Simulation summary

* trigonal Ta₂N (tantalum heminitride) (No. 164): DFT-r2SCAN wavenumber of the lowest-lying optical phonon at the Brillouin zone centre (negative if imaginary) 95.41 cm^-1
* orthorhombic MoTa (No. 65), +2.4% shear deformation between [100] and [010]: DFT-PBE wavenumber of the lowest-lying optical phonon at the Brillouin zone centre (negative if imaginary) 166.6 cm^-1
* rhombohedral AgLi₃Nd₂ (No. 166): MACE-MPA-0 (machine-learned potential) wavenumber of the lowest-lying optical phonon at the Brillouin zone centre (negative if imaginary) 48.03 cm^-1
* cubic perovskite CsCdF3 (Pm-3m), +2% uniaxial strain along [110]: DFT-r2SCAN wavenumber of the lowest-lying optical phonon at the Brillouin zone centre (negative if imaginary) 77.10 cm^-1
* trigonal Pd₂Au (No. 164): PET-OMAD-S (machine-learned potential) wavenumber of the lowest-lying optical phonon at the Brillouin zone centre (negative if imaginary) 72.77 cm^-1
* tetragonal TaZrPb₂O₆ (No. 123): MACE-MPA-0 (machine-learned potential) wavenumber of the lowest-lying optical phonon at the Brillouin zone centre (negative if imaginary) -90.88 cm^-1
* theta-TaN (P-6m2): PET-OMat-S (machine-learned potential) wavenumber of the lowest-lying optical phonon at the Brillouin zone centre (negative if imaginary) 499.1 cm^-1
* cubic Cu₂O (red copper oxide) (No. 224), uniaxial strain ε = +3% along [111]: DFT (LDA) wavenumber of the lowest-lying optical phonon at the Brillouin zone centre (negative if imaginary) 50.01 cm^-1
* InS, sheet, on the lattice of InSe: WC wavenumber of the lowest-lying optical phonon at the Brillouin zone centre (negative if imaginary) 39.87 cm^-1
* ilmenite-type zinc tin trioxide (No. 148): PET-OMat-S (machine-learned potential) wavenumber of the lowest-lying optical phonon at the Brillouin zone centre (negative if imaginary) 104.7 cm^-1
* monoclinic Co₂GeSi (No. 4): PET-MAD-S 1.6+D3(BJ) (machine-learned potential) wavenumber of the lowest-lying optical phonon at the Brillouin zone centre (negative if imaginary) 123.3 cm^-1
* rutile tin(IV) oxide (No. 136), +3.6% equibiaxial strain in (001): rigid-ion Morse (force field) wavenumber of the lowest-lying optical phonon at the Brillouin zone centre (negative if imaginary) 163.8 cm^-1